Simulation summary

Ta3TiMo2Pt2 (space group I4mm) by DFT-PBEsol (remark: doubtful: the cell and its end members may not have kept one structure) → ΔH_mix relative to Ti2MoPt (P4/mmm) and Ta2MoPt (P4/mmm) -13.79 meV per atom